CaF2-type platinum dialuminide, [001]–[110] shear strain: +3.38% by DFT (PBEsol) → lowest zone-center optical phonon frequency (negative if imaginary) 232.4 cm-1